Relaxed structures from a DFT study of Al(CH3CH(CH2)CH3)Br2 adsorbed on Al-terminated D023-ZrAl3(110)

They can include metastable forms and reference structures, such as a clean host or a free molecule. Learned potentials proposed many of the starting structures, and made any amorphous part.

A slab (Al67Br2C4H9Zr18), relaxed in rev-vdW-DF2 with the first 48 atoms held:
100
Lattice="12.1265 0 0 -0.2084 12.1247 0 0 0 27.5" pbc="T T F"
Al 6.063 0 6
Al 0.993 1.01 6
Al 8.05 2.021 6
Al 2.979 3.031 6
Al 10.036 4.042 6
Al 4.966 5.052 6
Al -0.104 6.062 6
Al 6.952 7.073 6
Al 1.882 8.083 6
Al 8.938 9.094 6
Al 3.869 10.104 6
Al 10.925 11.114 6
Al 3.529 0.505 7.417
Zr 10.662 1.439 7.417
Zr 5.437 2.602 7.417
Al 0.444 3.537 7.417
Al 7.502 4.546 7.417
Zr 2.508 5.481 7.417
Zr 9.41 6.644 7.417
Al 4.416 7.579 7.417
Al 11.474 8.588 7.417
Zr 6.481 9.523 7.417
Zr 1.256 10.685 7.417
Al 8.389 11.62 7.417
Al 6.063 0 8.834
Al 0.993 1.01 8.834
Al 8.05 2.021 8.834
Al 2.979 3.031 8.834
Al 10.036 4.042 8.834
Al 4.966 5.052 8.834
Al -0.104 6.062 8.834
Al 6.952 7.073 8.834
Al 1.882 8.083 8.834
Al 8.938 9.094 8.834
Al 3.869 10.104 8.834
Al 10.925 11.114 8.834
Zr 3.451 0.581 10.25
Al 10.584 1.516 10.25
Al 5.515 2.525 10.25
Zr 0.522 3.46 10.25
Zr 7.423 4.623 10.25
Al 2.43 5.558 10.25
Al 9.488 6.567 10.25
Zr 4.495 7.502 10.25
Zr 11.396 8.665 10.25
Al 6.403 9.599 10.25
Al 1.334 10.608 10.25
Zr 8.467 11.543 10.25
Al 6.069 0.005 11.617
Al 8.046 2.015 11.563
Al 10.029 4.047 11.577
Al -0.104 6.065 11.587
Al 1.879 8.081 11.582
Al 3.871 10.106 11.57
Al 0.992 1.007 11.684
Al 2.975 3.013 11.714
Al 4.981 5.061 11.711
Al 6.94 7.065 11.715
Al 8.95 9.112 11.723
Al 10.904 11.095 11.723
Zr 10.647 1.454 13.045
Zr 2.512 5.482 13.05
Zr 9.425 6.647 13.044
Zr 6.466 9.533 13.042
Zr 1.261 10.665 13.039
Zr 5.461 2.598 13.103
Al 3.469 0.565 13.383
Al 0.531 3.455 13.429
Al 7.449 4.639 13.369
Al 4.471 7.533 13.379
Al 11.407 8.653 13.424
Al 8.417 11.583 13.419
Al 8.078 2.059 14.196
Al 10.056 4.059 14.221
Al -0.095 6.058 14.241
Al 1.877 8.069 14.235
Al 3.857 10.078 14.211
Al 5.829 12.079 14.375
Al 0.971 0.967 14.467
Al 4.959 5.111 14.504
Al 6.944 7.079 14.528
Al 8.936 9.121 14.545
Al 10.901 11.105 14.545
Al 2.992 3.077 14.631
Al 5.536 2.511 16.021
H 8.037 4.334 16.335
Br 5.914 0.138 16.893
H 8.501 1.952 17.047
Br 3.062 2.618 17.06
C 7.81 4.017 17.376
H 5.715 4.586 17.441
C 6.32 3.656 17.453
H 9.768 3.062 17.616
C 8.698 2.815 17.708
H 7.556 6.089 18.02
H 9.221 5.477 18.197
C 8.156 5.204 18.282
H 6.095 3.175 18.425
H 8.514 2.475 18.741
H 7.951 4.958 19.336

A slab (Al67Br2C4H9Zr18), relaxed in rev-vdW-DF2 with the first 48 atoms held:
100
Lattice="12.1265 0 0 -0.2084 12.1247 0 0 0 27.5" pbc="T T F"
Al 6.063 0 6
Al 0.993 1.01 6
Al 8.05 2.021 6
Al 2.979 3.031 6
Al 10.036 4.042 6
Al 4.966 5.052 6
Al -0.104 6.062 6
Al 6.952 7.073 6
Al 1.882 8.083 6
Al 8.938 9.094 6
Al 3.869 10.104 6
Al 10.925 11.114 6
Al 3.529 0.505 7.417
Zr 10.662 1.439 7.417
Zr 5.437 2.602 7.417
Al 0.444 3.537 7.417
Al 7.502 4.546 7.417
Zr 2.508 5.481 7.417
Zr 9.41 6.644 7.417
Al 4.416 7.579 7.417
Al 11.474 8.588 7.417
Zr 6.481 9.523 7.417
Zr 1.256 10.685 7.417
Al 8.389 11.62 7.417
Al 6.063 0 8.834
Al 0.993 1.01 8.834
Al 8.05 2.021 8.834
Al 2.979 3.031 8.834
Al 10.036 4.042 8.834
Al 4.966 5.052 8.834
Al -0.104 6.062 8.834
Al 6.952 7.073 8.834
Al 1.882 8.083 8.834
Al 8.938 9.094 8.834
Al 3.869 10.104 8.834
Al 10.925 11.114 8.834
Zr 3.451 0.581 10.25
Al 10.584 1.516 10.25
Al 5.515 2.525 10.25
Zr 0.522 3.46 10.25
Zr 7.423 4.623 10.25
Al 2.43 5.558 10.25
Al 9.488 6.567 10.25
Zr 4.495 7.502 10.25
Zr 11.396 8.665 10.25
Al 6.403 9.599 10.25
Al 1.334 10.608 10.25
Zr 8.467 11.543 10.25
Al 8.053 2.023 11.57
Al 10.042 4.046 11.617
Al 12.018 6.056 11.564
Al 1.875 8.088 11.578
Al 3.869 10.107 11.587
Al 5.851 12.122 11.582
Al 1.005 1.029 11.723
Al 2.959 3.012 11.723
Al 4.964 5.049 11.684
Al 6.947 7.054 11.713
Al 8.953 9.102 11.711
Al 10.913 11.107 11.714
Zr 10.647 1.45 13.042
Zr 5.442 2.582 13.039
Zr 2.492 5.496 13.045
Zr 6.484 9.524 13.05
Zr 1.271 10.689 13.044
Zr 9.433 6.64 13.102
Al 3.461 0.57 13.424
Al 0.471 3.501 13.419
Al 7.441 4.607 13.382
Al 4.503 7.497 13.427
Al 11.42 8.681 13.37
Al 8.443 11.576 13.378
Al 8.038 1.996 14.213
Al -0.077 6.102 14.198
Al 1.901 8.101 14.222
Al 3.877 10.1 14.242
Al 5.85 12.111 14.236
Al 10.01 3.997 14.376
Al 0.99 1.039 14.545
Al 2.955 3.022 14.545
Al 4.943 5.008 14.466
Al 8.93 9.153 14.503
Al 10.916 11.122 14.527
Al 6.963 7.119 14.628
Al 9.5 6.554 16.019
H 11.955 8.428 16.325
Br 9.907 4.191 16.897
H 0.346 6.072 17.088
Br 7.018 6.637 17.052
C 10.25 7.725 17.449
C 11.731 8.124 17.371
H 9.621 8.637 17.43
H 1.585 7.226 17.634
C 0.521 6.953 17.73
H 11.414 10.201 17.974
H 0.969 9.641 18.169
C -0.088 9.338 18.255
H 10.036 7.244 18.423
H 0.346 6.632 18.77
H 11.835 9.107 19.314

A slab (Al67Br2C4H9Zr18), relaxed in rev-vdW-DF2 with the first 48 atoms held:
100
Lattice="12.1265 0 0 -0.2084 12.1247 0 0 0 27.5" pbc="T T F"
Al 6.063 0 6
Al 0.993 1.01 6
Al 8.05 2.021 6
Al 2.979 3.031 6
Al 10.036 4.042 6
Al 4.966 5.052 6
Al -0.104 6.062 6
Al 6.952 7.073 6
Al 1.882 8.083 6
Al 8.938 9.094 6
Al 3.869 10.104 6
Al 10.925 11.114 6
Al 3.529 0.505 7.417
Zr 10.662 1.439 7.417
Zr 5.437 2.602 7.417
Al 0.444 3.537 7.417
Al 7.502 4.546 7.417
Zr 2.508 5.481 7.417
Zr 9.41 6.644 7.417
Al 4.416 7.579 7.417
Al 11.474 8.588 7.417
Zr 6.481 9.523 7.417
Zr 1.256 10.685 7.417
Al 8.389 11.62 7.417
Al 6.063 0 8.834
Al 0.993 1.01 8.834
Al 8.05 2.021 8.834
Al 2.979 3.031 8.834
Al 10.036 4.042 8.834
Al 4.966 5.052 8.834
Al -0.104 6.062 8.834
Al 6.952 7.073 8.834
Al 1.882 8.083 8.834
Al 8.938 9.094 8.834
Al 3.869 10.104 8.834
Al 10.925 11.114 8.834
Zr 3.451 0.581 10.25
Al 10.584 1.516 10.25
Al 5.515 2.525 10.25
Zr 0.522 3.46 10.25
Zr 7.423 4.623 10.25
Al 2.43 5.558 10.25
Al 9.488 6.567 10.25
Zr 4.495 7.502 10.25
Zr 11.396 8.665 10.25
Al 6.403 9.599 10.25
Al 1.334 10.608 10.25
Zr 8.467 11.543 10.25
Al 6.067 0.001 11.586
Al 8.05 2.018 11.587
Al 10.043 4.041 11.591
Al -0.098 6.069 11.572
Al 1.873 8.078 11.565
Al 3.87 10.098 11.586
Al 0.989 1.004 11.678
Al 2.964 3.024 11.707
Al 4.975 5.068 11.708
Al 6.96 7.077 11.681
Al 8.959 9.114 11.726
Al 10.904 11.094 11.724
Zr 10.641 1.444 13.042
Zr 5.438 2.601 13.048
Zr 9.435 6.633 13.047
Zr 6.475 9.545 13.043
Zr 1.268 10.663 13.038
Zr 2.508 5.487 13.119
Al 3.456 0.565 13.399
Al 0.526 3.44 13.372
Al 7.445 4.615 13.396
Al 4.518 7.5 13.386
Al 11.427 8.637 13.417
Al 8.448 11.564 13.412
Al 6.055 0.015 14.241
Al 8.036 2.027 14.242
Al 10.035 4.029 14.244
Al 12.003 6.029 14.209
Al 1.909 8.107 14.206
Al 3.876 10.111 14.236
Al 0.955 0.969 14.456
Al 6.994 7.111 14.46
Al 8.959 9.115 14.549
Al 10.91 11.091 14.548
Al 3.027 2.988 14.594
Al 5.018 4.998 14.599
Al 2.528 5.472 16.023
H 1.206 8.22 16.322
Br 2.372 3.027 17.015
Br 4.995 5.565 17.03
H 3.554 8.275 17.223
H 0.481 5.947 17.394
C 1.396 7.92 17.391
C 1.495 6.392 17.455
H 2.609 9.702 17.724
H 11.379 8.019 17.795
C 2.691 8.608 17.822
H 0.113 9.557 18.068
C 0.19 8.462 18.164
H 1.902 6.081 18.435
H 2.913 8.376 18.876
H 0.283 8.218 19.235

A slab (Al67Br2C4H9Zr18), relaxed in rev-vdW-DF2 with the first 48 atoms held:
100
Lattice="12.1265 0 0 -0.2084 12.1247 0 0 0 27.5" pbc="T T F"
Al 6.063 0 6
Al 0.993 1.01 6
Al 8.05 2.021 6
Al 2.979 3.031 6
Al 10.036 4.042 6
Al 4.966 5.052 6
Al -0.104 6.062 6
Al 6.952 7.073 6
Al 1.882 8.083 6
Al 8.938 9.094 6
Al 3.869 10.104 6
Al 10.925 11.114 6
Al 3.529 0.505 7.417
Zr 10.662 1.439 7.417
Zr 5.437 2.602 7.417
Al 0.444 3.537 7.417
Al 7.502 4.546 7.417
Zr 2.508 5.481 7.417
Zr 9.41 6.644 7.417
Al 4.416 7.579 7.417
Al 11.474 8.588 7.417
Zr 6.481 9.523 7.417
Zr 1.256 10.685 7.417
Al 8.389 11.62 7.417
Al 6.063 0 8.834
Al 0.993 1.01 8.834
Al 8.05 2.021 8.834
Al 2.979 3.031 8.834
Al 10.036 4.042 8.834
Al 4.966 5.052 8.834
Al -0.104 6.062 8.834
Al 6.952 7.073 8.834
Al 1.882 8.083 8.834
Al 8.938 9.094 8.834
Al 3.869 10.104 8.834
Al 10.925 11.114 8.834
Zr 3.451 0.581 10.25
Al 10.584 1.516 10.25
Al 5.515 2.525 10.25
Zr 0.522 3.46 10.25
Zr 7.423 4.623 10.25
Al 2.43 5.558 10.25
Al 9.488 6.567 10.25
Zr 4.495 7.502 10.25
Zr 11.396 8.665 10.25
Al 6.403 9.599 10.25
Al 1.334 10.608 10.25
Zr 8.467 11.543 10.25
Al 6.061 0 11.587
Al 8.049 2.028 11.59
Al 10.042 4.048 11.572
Al 12.017 6.054 11.566
Al 1.877 8.085 11.586
Al 3.869 10.108 11.586
Al 1.013 1.031 11.726
Al 2.959 3.01 11.724
Al 4.96 5.047 11.678
Al 6.946 7.058 11.707
Al 8.954 9.102 11.708
Al 10.929 11.122 11.681
Zr 10.65 1.465 13.047
Zr 5.442 2.581 13.042
Zr 2.486 5.493 13.038
Zr 6.48 9.523 13.048
Zr 1.278 10.68 13.043
Zr 9.415 6.644 13.119
Al 3.471 0.562 13.412
Al 0.494 3.49 13.417
Al 7.402 4.627 13.372
Al 4.478 7.506 13.398
Al 11.394 8.688 13.386
Al 8.459 11.565 13.396
Al 8.037 2.02 14.244
Al 10.002 4.021 14.209
Al -0.082 6.089 14.207
Al 1.888 8.091 14.236
Al 3.883 10.096 14.241
Al 5.861 12.111 14.242
Al 1.014 1.031 14.549
Al 2.957 3.016 14.548
Al 4.924 5.013 14.456
Al 10.962 11.156 14.459
Al 6.907 7.12 14.594
Al 8.883 9.144 14.599
Al 9.396 6.662 16.023
H 0.036 5.37 16.331
Br 6.953 6.468 17.015
Br 9.447 9.131 17.03
H 0.057 7.729 17.203
H 9.9 4.625 17.402
C 11.859 5.569 17.397
C 10.33 5.646 17.459
H 1.496 6.812 17.72
H 11.986 3.433 17.835
C 0.401 6.879 17.813
H 1.387 4.319 18.093
C 0.291 4.382 18.188
H 10.011 6.052 18.437
H 0.162 7.112 18.864
H 0.046 4.49 19.258

A slab (Al67Br2C4H9Zr18), relaxed in rev-vdW-DF2 with the first 48 atoms held:
100
Lattice="12.1265 0 0 -0.2084 12.1247 0 0 0 27.5" pbc="T T F"
Al 6.063 0 6
Al 0.993 1.01 6
Al 8.05 2.021 6
Al 2.979 3.031 6
Al 10.036 4.042 6
Al 4.966 5.052 6
Al -0.104 6.062 6
Al 6.952 7.073 6
Al 1.882 8.083 6
Al 8.938 9.094 6
Al 3.869 10.104 6
Al 10.925 11.114 6
Al 3.529 0.505 7.417
Zr 10.662 1.439 7.417
Zr 5.437 2.602 7.417
Al 0.444 3.537 7.417
Al 7.502 4.546 7.417
Zr 2.508 5.481 7.417
Zr 9.41 6.644 7.417
Al 4.416 7.579 7.417
Al 11.474 8.588 7.417
Zr 6.481 9.523 7.417
Zr 1.256 10.685 7.417
Al 8.389 11.62 7.417
Al 6.063 0 8.834
Al 0.993 1.01 8.834
Al 8.05 2.021 8.834
Al 2.979 3.031 8.834
Al 10.036 4.042 8.834
Al 4.966 5.052 8.834
Al -0.104 6.062 8.834
Al 6.952 7.073 8.834
Al 1.882 8.083 8.834
Al 8.938 9.094 8.834
Al 3.869 10.104 8.834
Al 10.925 11.114 8.834
Zr 3.451 0.581 10.25
Al 10.584 1.516 10.25
Al 5.515 2.525 10.25
Zr 0.522 3.46 10.25
Zr 7.423 4.623 10.25
Al 2.43 5.558 10.25
Al 9.488 6.567 10.25
Zr 4.495 7.502 10.25
Zr 11.396 8.665 10.25
Al 6.403 9.599 10.25
Al 1.334 10.608 10.25
Zr 8.467 11.543 10.25
Al 6.07 0.003 11.569
Al 8.044 2.016 11.616
Al 10.033 4.041 11.565
Al -0.102 6.067 11.583
Al 1.88 8.084 11.586
Al 3.865 10.112 11.588
Al 0.996 1.018 11.701
Al 2.975 3.019 11.701
Al 4.986 5.059 11.715
Al 6.953 7.073 11.69
Al 8.956 9.114 11.722
Al 10.904 11.101 11.722
Zr 10.646 1.458 13.036
Zr 2.511 5.48 13.049
Zr 9.429 6.641 13.04
Zr 6.468 9.536 13.049
Zr 1.253 10.668 13.042
Zr 5.441 2.579 13.104
Al 3.439 0.551 13.363
Al 0.495 3.483 13.388
Al 7.438 4.606 13.391
Al 4.496 7.498 13.439
Al 11.408 8.654 13.421
Al 8.427 11.593 13.421
Al 10.063 4.059 14.204
Al -0.088 6.069 14.235
Al 1.886 8.076 14.242
Al 3.851 10.09 14.242
Al 5.814 12.09 14.207
Al 8.094 2.048 14.375
Al 0.975 1.013 14.491
Al 2.935 3.043 14.479
Al 6.989 7.09 14.476
Al 8.95 9.117 14.543
Al 10.898 11.118 14.543
Al 4.926 5.044 14.646
Al 5.555 2.454 16.023
H 3.016 0.637 16.433
Br 7.995 2.246 16.869
Br 5.274 4.841 17.106
H 5.413 0.306 17.315
H 2.661 2.994 17.267
C 4.829 1.242 17.432
C 3.332 0.908 17.464
H 1.42 1.885 17.899
C 2.498 2.111 17.911
H 3.393 10.934 18.006
H 1.758 11.561 18.338
C 2.83 11.816 18.348
H 5.145 1.662 18.407
H 2.773 2.412 18.936
H 3.123 12.016 19.392
